DFT results

At the PBE level, the (112̄0) face of GaAlO₃ in R3c, rhombohedral (9.8 Å film) shows an ionization energy of 7.1 eV.